Calculated properties

Q: What does r2SCAN+rVV10 give for Zn5Te4Se (space group P3m1)?
A: The average volume per atom is 27.1 A^3/atom.

Q: What does r²SCAN give for Al7N16Ti8Zr (space group #2)?
A: The calculated density is 5.01 g/cm3, the signed distance to the hull of all other phases (positive above) is 223 meV/atom, the cohesive energy (E_coh) is 6.11 eV/atom and the DOS(EF) is 0.33 per eV per atom.

Task: estimate the r²SCAN result for CsMg2O10P3 (space group #60).
Answer: calculated density 3.04 g/cm3, signed distance to the hull of all other phases (positive above) -7 meV/atom and cohesive energy (E_coh) 5.35 eV/atom

Q: What does r²SCAN give for AsLa3S3 (space group #198)?
A: The G is 39 GPa and the Young's modulus of elasticity is 99 GPa.

Q: What does DD-r2SCANH with spin-orbit coupling give for rubidium barium orthophosphate (space group #62)?
A: The calculated bandgap energy is 9.18 eV.

Q: What does r2SCAN+rVV10 give for CsCu2Lu3Te6 (space group #164)?
A: The magnetization M is 0.00 Bohr magnetons per atom.

Task: estimate the LDA result for the (001) surface of Rb2BaTa2O7 (space group I4/mmm).
Answer: ionization energy 4.15 eV

Task: estimate the r2SCAN+U, without spin-orbit coupling, at 300 K result for Sc2MoO6 (space group P321).
Answer: electron DOS mass 1.98 m_e and hole density-of-states effective mass 11.74 m_e

Q: What does HSE06 give for neodymium sesquisulfide (space group #62) (remark: 4f levels left out)?
A: The calculated bandgap energy is 1.50 eV.
When Nd2S3 (phase not stated) is measured, the band gap is 2.7 eV.

Task: estimate the r²SCAN result for N4SmTh3 (space group #221).
Answer: formation energy from the elements -1.75 eV/atom

Task: estimate the r2SCAN+D4 result for I4LiY (space group #10).
Answer: magnetization M 0.00 Bohr magnetons per atom

Task: estimate the HSE06 result for CuAu-ordered silver indium diselenide.
Answer: calculated Eg (direct) 0.71 eV and calculated band gap including spin-orbit coupling 0.62 eV
Measurements on AgInSe2 (I-42d) find a band gap of 1.2 eV. Measurements on AgInSe2 (chalcopyrite, I-42d) find a band gap of 1.24 eV.

Q: What does r²SCAN give for Ge2LiN3 (space group #36)?
A: The calculated density is 4.83 g/cm3, the signed distance to the hull of all other phases (positive above) is -121 meV/atom and the cohesive energy (E_coh) is 4.38 eV/atom.

Q: What does r2SCANh give for Ba2S4Zr (space group #62) (spin polarization neglected)?
A: The calculated bandgap energy is 3.36 eV.

Task: estimate the r2SCAN+rVV10 result for Cd3MgTe4 (space group #215).
Answer: Fröhlich αe 0.39, large-polaron binding energy Ep (electrons) 8.6 meV, Fröhlich polaron mass for electrons 0.131 m_e, Fröhlich hole–LO-phonon coupling constant α 0.91, large hole polaron binding energy 20.1 meV and Fröhlich polaron mass for holes 0.833 m_e

Task: estimate the r²SCAN result for the (100) O5Sc4 surface (space group #87).
Answer: WF 2.79 eV

Q: What does HSE06, as a correction to r2SCAN+rVV10 give for the (110) CaO9Sr2Ti3 surface (space group #123) (remark: about 1.5 eV less on a face of like energy; the crystal distorts in a learned potential)?
A: The ionization energy (HSE06) is 7.18 eV and the EA (HSE06) is 3.81 eV.

Task: estimate the HSE06 result for GaIn2Sb3 (space group #119).
Answer: calculated Eg (direct) 0.37 eV and calculated band gap including spin-orbit coupling 0.11 eV

Task: estimate the r²SCAN result for CsCl-type IrSc.
Answer: minimum site-exchange energy of two unlike atoms 4.75 eV

Q: What does HSE06 with spin-orbit coupling give for PbS2Tl2 (space group #164)?
A: The calculated bandgap energy is 0.00 eV.

Q: What does RPBE give for N3O2Zr8 (space group #12)?
A: The RPBE adsorption energy of H is -1.19 eV.

Task: estimate the r²SCAN result for Ag24Mg7VF48 (space group P-1) (remark: the magnetic order is undecided).
Answer: max. atomic moment 0.54 μB, saturation magnetisation μ_0M_s 0.05 T, unsigned degree of spin polarisation at EF 99 % and magnetic energy difference ΔE = E_other − EFM (lowest-energy other order) -7 meV per magnetic atom

Task: estimate the r²SCAN result for B2CTh (space group #166).
Answer: bulk modulus B 185 GPa

Q: What does r²SCAN give for B4CY2 (space group #71)?
A: The formation energy from the elements is -0.65 eV/atom.